DFT results

Compound & Symmetry & System & Functional & Remark & Result \\
\hline
interstitial Ag in amorphous AlN & - & mean over cells' lowest sites & PBEsol on r²SCAN geometries & not checked against measurements; a learned potential made the glass & (+1/−1) level relative to the valence band maximum 1.62 eV \\
fluorinated anatase TiO2(101) surface holding 5.2 bridging and 5.2 terminal F per nm² & - & O atom (in Cl2MoO2; bonded to Mo) of reacted MoO2Cl2 (turned into Cl2FMoO2 (with F from the slab, on F and Ti)), coverage 0.86 per nm² & r²SCAN+rVV10 & other products may be lower & bond distance R(O–Mo) 1.65 Å; Δz above the uppermost heavy atom of the adsorbate-free surface 1.4 Å \\
monoclinic ZrO2 & P2_1/c & Rh substituting for Zr (RhZr) & r²SCAN with HSE06 band edges & a further charge may be stable & upper limit of the stable charge-state range 2 e \\
zinc-blende GaAs & F-43m & C on As's site next to a vacancy of As, charge 0, C1 symmetry, local vibrational mode: the highest of 3, mainly a stretch of Ga-C & r²SCAN & - & harm. freq. 616 1/cm; harmonic mode frequency ω (64-site supercell, Brillouin zone sampled at one point) 627 1/cm; vibrational frequency in the harmonic approximation with the defect's C labelled as ¹³C rather than ¹²C 593 1/cm \\
diamond-cubic Ge & Fd-3m & Pd on Ge's site, in its lowest form at each charge & r²SCAN & the spin is unsure & P_min (q = -1, E_F at VBM), lowest principal value of the elastic dipole tensor P_ij (P > 0 for expansion) -6.0 eV; intermediate principal value of the elastic dipole tensor (positive = expansive) for charge state -1, Fermi level at the VBM -1.6 eV; highest principal component of the elastic dipole tensor, P_max (charge state -1, Fermi level at the valence band maximum, positive for expansion of the host) 7.4 eV \\
zincblende GaP & - & Nb substituting for Ga (NbGa) & r²SCAN with HSE06 band edges & - & zero-phonon transition energy for electron capture by the q = +1 defect 1.71 eV; reorganization energy for electron capture by the q = +1 defect 0.15 eV; average phonon energy for electron capture in charge state +1 31 meV; HR factor S, lower limit (e⁻ capture, charge state +1) 5.0; classical barrier for electron capture by multiphonon emission at a center of charge +1 3.92 eV; emission FWHM at 300 K for electron capture in charge state +1 0.22 eV \\
antipolar orthorhombic (Pbca) HfO2 with Sc on 6.25% of the cation sites and P on 6.25% of the cation sites & - & stress-free, one quasi-random Hf28Sc2P2O64 cell & r²SCAN+rVV10 & - & average Bader charge of Sc 2.13 e; average Bader charge of Hf 2.73 e; average Bader charge of P 3.83 e; average Bader charge of O -1.38 e \\
GaF3(01-12) with an extra GaF3 formula unit & - & reaction GaI* + F* + HI(g) → GaI2* + HF(g) at the added Ga atom (originally bonded to 6 F), 2.01 nm² cell & r²SCAN+rVV10 & not checked against measurements & ligand-uptake reaction energy -0.33 eV \\
ordered In0.75Al0.25As & P-43m & Pd substituting for Al (PdAl), an ordered alloy & DD-RSH-CAM & - & zero-phonon line energy E_ZPL for capture of a hole by the defect with charge -1 0.60 eV \\
vacancy on the Si site near the interface of the Hf0.5Zr0.5O2/SiO2 layers on Si(001) & - & 1.7 Å into the Si from interface 1, the upper (001) face of Si against SiO2, at a site bonded to 4 Si, Fermi level at the VBM of Si, against Si & HSE & one site in one model; a nearby site is lower; a lower state of another sort isn't counted; the defect moves or rebonds away from this site; includes a wider rearrangement of the stack; not checked against measurements & E_form(q = +1) 3.14 eV \\
aqueous-phase reaction of HF2⁻ with SiH(SiH3)2-SiH3 (Si cluster model) that breaks the Si-Si bond & - & 4 further explicit waters, etchant at 1 mol/L, associative path & ωB97M-V/SMD//B3LYP-D4 & this method missed its lab check & reactant-complex free energy at 25 °C, referenced to the free reactants 24.1 kJ mol⁻¹; relative Gibbs free energy of TS1 (Si-F bond forming and 2 H transfers, 25 °C, separated reactants set to zero) 72.8 kJ mol⁻¹; free energy ΔG of the reaction intermediate referenced to infinitely separated reactants (adduct, 25 °C) 64.4 kJ mol⁻¹; TS2 free energy relative to the sum of the isolated reactants (Si-Si breaking, transfer of 2 H, T = 25 °C) 120.5 kJ mol⁻¹; Gibbs free energy of the product complex relative to the separated reactants at 25 °C -52.7 kJ mol⁻¹ \\
GeO2 glass & - & one NH3 molecule, at one cell's lowest site, centred 2.54 Å from the nearest atom of the undisturbed glass, closest contact H to O 1.79 Å & PBE0-D3(BJ) on r²SCAN+rVV10 geometries & not checked against measurements; a learned potential made the glass & solution energy (relative to the free gas, negative if bound) -1.36 eV \\